Computed values

r2SCAN+rVV10 run on Bi4SnSr2 (I4/mmm) finished: electronic density of states at the Fermi level N(E_F) = 0.45 per eV per atom
r2SCAN run on AgPd4Mn3 (Pmmm) finished: electronic density of states at the Fermi level N(E_F) = 0.21 per eV per atom
r2SCAN run on Ta4W3Mo (Pmmm) finished: electronic density of states at the Fermi level N(E_F) = 0.78 per eV per atom
r2SCAN run on Ag2CoSc8 (C2/m) finished: electronic density of states at the Fermi level N(E_F) = 0.59 per eV per atom
r2SCAN run on Ni2ZnAl2 (P4/mbm) finished: electronic density of states at the Fermi level N(E_F) = 0.22 per eV per atom
r2SCAN run on PdMgSrGe2 (I-4m2) finished: electronic density of states at the Fermi level N(E_F) = 0.30 per eV per atom
r2SCAN run on Zr6CBi (R-3) finished: electronic density of states at the Fermi level N(E_F) = 0.42 per eV per atom
r2SCAN run on Sc6PtCu2 (Immm) finished: electronic density of states at the Fermi level N(E_F) = 0.85 per eV per atom
r2SCAN run on Sn2CuY (P4/nmm) finished: electronic density of states at the Fermi level N(E_F) = 0.45 per eV per atom
r2SCAN run on Zr2BSe (R-3m) finished: electronic density of states at the Fermi level N(E_F) = 0.32 per eV per atom
r2SCAN+rVV10 run on Ag4NaBr6 (Amm2) finished: electronic density of states at the Fermi level N(E_F) = 0.43 per eV per atom
r2SCAN+rVV10 run on NaCl-type BiPu finished: electronic density of states at the Fermi level N(E_F) = 0.50 per eV per atom
r2SCAN run on AuMg2 (P-62m) finished: electronic density of states at the Fermi level N(E_F) = 0.27 per eV per atom
r2SCAN run on Fe2TaHf (P4/mmm) finished: electronic density of states at the Fermi level N(E_F) = 0.56 per eV per atom
r2SCAN+rVV10 run on La4GeP2S (P2/m) finished: electronic density of states at the Fermi level N(E_F) = 0.15 per eV per atom
r2SCAN run on La3Au4Ge4 (C2/m) finished: electronic density of states at the Fermi level N(E_F) = 0.33 per eV per atom